First-principles data

orthorhombic ordered Si0.5Ge0.5O2 in Pnc2, #30 / rSCAN (remark: doubtful: it includes the strain energy of another functional's geometry) / energy of mixing from GeO2 and SiO2 in the Pbcn structure: 18.11 meV/atom